DFT results

Dissolved Be in Ru2Al3 [I4/mmm] (rich limits set by the pure elements or spontaneous vacancies, ignoring other compounds) was studied in RPBE on r2SCAN geometries (remark: the same calculation in r2SCAN missed its lab check), where its equilibrium activation energy for diffusion by the Ru vacancy mechanism, relative to its most stable site (Ru-rich limit) equals 7.00 eV, its activation energy for Al-vacancy-mediated diffusion at equilibrium under Ru-rich conditions, referenced to the most stable site equals 2.66 eV, its activation energy for Ru-vacancy-mediated diffusion at equilibrium under Al-rich conditions, referenced to the most stable site equals 3.15 eV and its equilibrium activation energy for diffusion by the Al vacancy mechanism, relative to its most stable site (Al-rich limit) equals 4.41 eV.